r2SCAN+U predicts that NiCoFeO4 (Imma) (at 300 K) has an ω at 50% κ_ph accumulation (100 nm grains) of 128 cm^-1 and an ω at 90% κ_ph accumulation (100 nm grains) of 311 cm^-1.